MgSiAsP [I2₁2₁2₁] by LDA => formation enthalpy -0.34 eV per atom
Zn4S2SeTe [I-42m] by rSCAN (remark: doubtful: it includes the strain energy of another functional's geometry) => formation enthalpy -0.80 eV per atom